First-principles data

At the TM level, FeRu4Co4Ni in P4/m (remark: doubtful: it includes the strain energy of another functional's geometry) shows an alloy formation enthalpy from the P4/m parent compounds Fe5Co4Ni and Ru5Co4Ni of 64.77 meV per atom.